First-principles data

r²SCAN+rVV10 predicts that Na2HgO2 (I4/mmm, No. 139) has a net magnetic moment of 0.00 μB/atom.

r²SCAN+rVV10 predicts that K4Na2TeO6 (P21/c, No. 14) has a net magnetic moment of 0.00 μB/atom.

r2SCAN meta-GGA gives β-MoSi2 (P6222, No. 180) a net magnetic moment of 0.00 μB/atom.

r2SCAN meta-GGA gives Fe3GaSi2 (P4/mmm) a net magnetic moment of 0.00 μB/atom.

r²SCAN+U predicts that Ba2CuScO4 (P4/mmm, No. 123) has a net magnetic moment of 0.00 μB/atom.

r2SCAN meta-GGA predicts that Sr2IrO5 (Pnma) has a net magnetic moment of 0.00 μB/atom.

r2SCAN meta-GGA gives Ca2HgTl (Fm-3m, No. 225) a net magnetic moment of 0.00 μB/atom.

r2SCAN meta-GGA predicts that Ta2Ru (I4/mmm) has a net magnetic moment of 0.07 μB/atom.